Calculations on Ba5(BO3)3Cl in C222_1 with r2SCAN meta-GGA yield a largest squared electromechanical coupling factor for thickness-shear vibration of 1.1 %, a largest effective transverse piezoelectric coefficient of a clamped film of 0.29 C/m2 and a max. energy harvesting FoM of 0.84 GPa. Calculations on ordered MoSe1.5S0.5 in P-6m2 with r2SCAN+rVV10 and r2SCAN yield a largest squared electromechanical coupling factor for thickness-shear vibration of 0.0 %, a largest effective transverse piezoelectric coefficient of a clamped film of 0.00 C/m2 and a max. energy harvesting FoM of 0 GPa.